DFT results

Crystal  Symmetry  Method  Result
In6WO12  R-3  r²SCAN  degree of elongation of the equilibrium particle shape 1; flatness of the Wulff polyhedron 1.27; Wulff area fraction of the main facet family 48 %; mean surface energy of the equilibrium morphology 0.972 J/m2; E_f of a 5 nm nanoparticle -1.840 eV/atom; sphericity Ψ of the equilibrium particle shape 0.88
Sc4SbS3  P63/mmc  r²SCAN+rVV10  degree of elongation of the equilibrium particle shape 1.12; flatness of the Wulff polyhedron 1; mean surface energy of the equilibrium morphology 1.099 J/m2; E_f of a 5 nm nanoparticle -1.708 eV/atom; sphericity Ψ of the equilibrium particle shape 0.95
La3Pd4Zn4  Immm  r²SCAN+rVV10  degree of elongation of the equilibrium particle shape 1.03; flatness of the Wulff polyhedron 1.055; Wulff area fraction of the main facet family 30 %; mean surface energy of the equilibrium morphology 1.24 J/m2; E_f of a 5 nm nanoparticle -0.512 eV/atom; sphericity Ψ of the equilibrium particle shape 0.96
Ca₂Cu  Pnma, #62  rev-vdW-DF2  degree of elongation of the equilibrium particle shape 1.18; flatness of the Wulff polyhedron 1.19; Wulff area fraction of the main facet family 28 %; mean surface energy of the equilibrium morphology 0.61 J/m2; E_f of a 5 nm nanoparticle 0.010 eV/atom; sphericity Ψ of the equilibrium particle shape 0.92
Co₄GaGe₃  R3, #146  r²SCAN  degree of elongation of the equilibrium particle shape 1; flatness of the Wulff polyhedron 1; mean surface energy of the equilibrium morphology 1.41 J/m2; E_f of a 5 nm nanoparticle 0.051 eV/atom; sphericity Ψ of the equilibrium particle shape 0.94
Mg₅Pd  P-62m, #189  r²SCAN  degree of elongation of the equilibrium particle shape 1.2; flatness of the Wulff polyhedron 1; Wulff area fraction of the main facet family 41 %; mean surface energy of the equilibrium morphology 0.80 J/m2; E_f of a 5 nm nanoparticle -0.105 eV/atom; sphericity Ψ of the equilibrium particle shape 0.96
Ti₅Bi₄  I4/m, #87  r²SCAN  degree of elongation of the equilibrium particle shape 2.63; flatness of the Wulff polyhedron 1; Wulff area fraction of the main facet family 77.9 %; mean surface energy of the equilibrium morphology 0.50 J/m2; E_f of a 5 nm nanoparticle -0.145 eV/atom; sphericity Ψ of the equilibrium particle shape 0.78
Ho₅CoSb₂  Pnma, #62  r²SCAN+rVV10  degree of elongation of the equilibrium particle shape 1.08; flatness of the Wulff polyhedron 1.142; mean surface energy of the equilibrium morphology 1.20 J/m2; E_f of a 5 nm nanoparticle -0.566 eV/atom; sphericity Ψ of the equilibrium particle shape 0.95
Cs₃GeTe₃  C2/c, #15  r²SCAN+rVV10  degree of elongation of the equilibrium particle shape 1.05; flatness of the Wulff polyhedron 1.016; Wulff area fraction of the main facet family 33 %; mean surface energy of the equilibrium morphology 0.28 J/m2; E_f of a 5 nm nanoparticle -0.914 eV/atom; sphericity Ψ of the equilibrium particle shape 0.92
Ni₇Pd₅  C2/m, #12  r²SCAN  degree of elongation of the equilibrium particle shape 1; flatness of the Wulff polyhedron 1.03; Wulff area fraction of the main facet family 20 %; mean surface energy of the equilibrium morphology 1.713 J/m2; E_f of a 5 nm nanoparticle 0.229 eV/atom; sphericity Ψ of the equilibrium particle shape 0.94
La5V3O7S6  Pmmn  r²SCAN  degree of elongation of the equilibrium particle shape 1.288; flatness of the Wulff polyhedron 1.02; Wulff area fraction of the main facet family 25 %; mean surface energy of the equilibrium morphology 0.81 J/m2; E_f of a 5 nm nanoparticle -2.691 eV/atom; sphericity Ψ of the equilibrium particle shape 0.94
Ni₅Pt₆  P1, #1  r²SCAN  degree of elongation of the equilibrium particle shape 1.028; flatness of the Wulff polyhedron 1.01; mean surface energy of the equilibrium morphology 1.82 J/m2; E_f of a 5 nm nanoparticle 0.120 eV/atom; sphericity Ψ of the equilibrium particle shape 0.91
ThPtGa₃  I4mm, #107  r²SCAN+rVV10  degree of elongation of the equilibrium particle shape 1.18; flatness of the Wulff polyhedron 1; mean surface energy of the equilibrium morphology 1.54 J/m2; E_f of a 5 nm nanoparticle -0.629 eV/atom; sphericity Ψ of the equilibrium particle shape 0.94; contribution of {001} to the surface area of the equilibrium crystal shape (ECS) 2 %
Hg₄CdTeS₄  I-4m2, #119  r²SCAN+rVV10  degree of elongation of the equilibrium particle shape 1; flatness of the Wulff polyhedron 1.29; Wulff area fraction of the main facet family 36 %; mean surface energy of the equilibrium morphology 0.322 J/m2; E_f of a 5 nm nanoparticle -0.215 eV/atom; sphericity Ψ of the equilibrium particle shape 0.88
Cu2GeSe2S  Imm2  r²SCAN+rVV10  degree of elongation of the equilibrium particle shape 1.1; flatness of the Wulff polyhedron 1.087; Wulff area fraction of the main facet family 47 %; mean surface energy of the equilibrium morphology 0.48 J/m2; E_f of a 5 nm nanoparticle -0.224 eV/atom; sphericity Ψ of the equilibrium particle shape 0.88
ZrNbC₂  R-3m, #166  r²SCAN  degree of elongation of the equilibrium particle shape 1; flatness of the Wulff polyhedron 1; Wulff area fraction of the main facet family 100 %; mean surface energy of the equilibrium morphology 1.582 J/m2; E_f of a 5 nm nanoparticle -0.667 eV/atom; sphericity Ψ of the equilibrium particle shape 0.81